First-principles data

| formula | space group | method | canting angle of the magnetic moments [deg] | canting-induced net magnetic moment per magnetic atom [μB] |
|---|---|---|---|---|
| MnTeO3 (manganese tellurite) | Pnma, No. 62 | r²SCAN+U with spin-orbit coupling | 0.69 | 0.059 |